## wurtzite gallium(III) nitride (P6_3mc), complex formed by a manganese-on-gallium substitution and a scandium-on-gallium substitution, charge +1, spin 3/2, about Cs symmetry, nucleus: Sc with 4 N at 2.04 to 2.12 Å, part of the defect, 3.16 Å from the atom with the most spin
DD-PBE0 on HSE06 geometries results
remark: transition-metal guests' couplings missed their lab check
a_iso(⁴⁵Sc): 2.75 MHz
anisotropic hyperfine constant b of ⁴⁵Sc (A∥ = a + 2b): 0.65 MHz